Simulation summary

We ran evGW0@r²SCAN on monoclinic AgCNS and found that its calculated Eg (direct) is 4.195 eV.